rhombohedral SnZnIrSr (R3m) / GGA-PBEsol / bulk modulus 68 GPa
cubic In₂Y₆NO (Fm3̄m) / SevenNet-l3i5 (machine-learned potential) / bulk modulus 84 GPa